crystal, method, remark, result
SrMoO4(001) (I41/a) on top of CaCd2As2(0001) (P-3m1), r²SCAN+rVV10, -, work per unit area to separate the interface into two free surfaces 0.561 J m-2; shortest nearest-neighbor distance across the interface 2.35 Å; interfacial dipole energy -0.646 eV
"ZnPdF6(01-12) (R-3)/Sr3P2O8(01-12) (R-3m) heterostructure, coincidence cell 2", r²SCAN+rVV10 with HSE06 band edges, -, band offset VBM(ZnPdF6) − VBM(Sr3P2O8) -1.90 eV; band offset CBM(ZnPdF6) − CBM(Sr3P2O8) -5.53 eV
"P63/mmc LaSeF(0001) on F-43m InP(111)A, fit 3", r²SCAN+rVV10 with HSE06 band edges, -, band offset VBM(LaSeF) − VBM(InP) -0.219 eV; band offset CBM(LaSeF) − CBM(InP) 0.847 eV
HfSe3/In2Se3-tet bilayer, r²SCAN+rVV10 with HSE06 band edges, this method failed a lab check: barrier for holes, band offset VBM(In2Se3-tet) − VBM(HfSe3) 0.185 eV